DFT results

DFT-PBEsol gives a neutral vacant O site (Va<sub>O</sub>) (3-fold site) in beta-UCdO<sub>4</sub> (24-atom supercell) an average outward displacement of the defect's nearest neighbors of 0.035 angstrom and a maximum host-atom displacement of 0.113 angstrom. DFT (r2SCAN) gives Hf2Sn (I4/mmm) an a-axis length of 3.658 angstrom, a c of 9.677 angstrom, a mass density of 12.20 g/cc, a mean nearest-neighbour distance of 3.035 angstrom and a separation of the closest pair of atoms of 3.035 angstrom. DD-RSH-CAM predicts that In on the Pb site (In<sub>Pb</sub>) in Rb<sub>2</sub>PbO<sub>3</sub> (Pnma) (1-in-4 replacement) (remark: doubtful) has a calculated widest DOS gap near the Fermi level E<sub>F</sub> of 3.939 eV. DFT-PBEsol gives CaScAu<sub>4</sub> (P4/mmm) (remark: without LO-TO splitting) a highest Γ-point phonon frequency of 232 cm⁻¹. DFT-PBEsol predicts that CoNi<sub>6</sub>Ge (Cm) (dopants on nearby sites) has a DOS within ~0.4 eV of E<sub>F</sub> of 1.238 states/eV per atom, a DOS spin polarization near E<sub>F</sub> of -44.86 %, a net μ<sub>spin</sub> per cell of 7.549 Bohr magnetons, a largest atomic spin magnetic moment of 1.800 Bohr magnetons and a pair interaction energy (negative = attractive) of 0.095 eV. HSE06+D3(BJ) gives a neutral W-on-Nb antisite in Nb2WMoSe8 (P-6m2) (36-atom cell, from the pure elements) (remark: doubtful: it includes the strain energy of another functional's geometry) a formation enthalpy of 1.1 eV. SCAN+rVV10 gives Bi substituting for Se (next to 3 Zr) in HfZrS2Se2 (P2/m) (1 in 8) (remark: doubtful: it includes the strain energy of another functional's geometry) a substitution energy E<sub>sub</sub> of 2.9 eV. MS-PBEl predicts that Hf substituting for W in tetragonal WO3 (P4/ncc) (1 in 8) (remark: doubtful: the moment doesn't fit the electron count, so bands are partly filled on this k-mesh) has a net μ<sub>spin</sub> per cell of 1.778 Bohr magnetons and a largest atomic spin magnetic moment of 0.166 Bohr magnetons. MACE-MPA-0 (machine-learned potential) gives a neutral W-on-Mn antisite (site 4 of 4) in W3MoMn8 (P3m1) (36-atom cell, from the pure elements) a formation enthalpy of 1.1 eV. rSCAN gives the (11-20) facet of ordered PbS<sub>0.2</sub>Te<sub>0.8</sub> (R-3m) (6.7 Å thick film) (remark: doubtful: it includes the strain energy of another functional's geometry) a surface energy per unit area of 0.5 J/m2. DFT (r2SCAN) gives ordered Sr<sub>2</sub>Zn<sub>0.5</sub>Cd<sub>0.5</sub>Ge<sub>2</sub>OS<sub>6</sub> (P-4) a static dielectric constant of 9. PET-OMat-S (machine-learned potential) predicts that the (110) surface of Y3ScAg2 (P4/mmm) (7.5 Å film) has a surface energy per unit area of 0.9 J/m2. DFT-PBEsol predicts that YCu<sub>4</sub>AlGa (I-4m2) (remark: doubtful) has a real part of the complex refractive index at 589 nm of 3.342 and an optical constant k at λ = 589 nm of 3.328. mBEEF gives ordered Cu<sub>2</sub>Hf<sub>0.5</sub>Zr<sub>0.5</sub>Se<sub>3</sub> (Pm) (remark: doubtful) a directional harmonic mean hole mass ⟨1/m<sub>h</sub>*⟩⁻¹ of 0.793 m₀. DFT (r2SCAN) gives the (010) facet of Ga<sub>4</sub>N<sub>3</sub>As (Cm) (5.0 Å thick film) an electron affinity of 4.3 eV. PET-OMat-S (machine-learned potential) gives Se on the In site (Se<sub>In</sub>) in wurtzite InAs (1-in-18 replacement) a substitution energy E<sub>sub</sub> of 1.9 eV.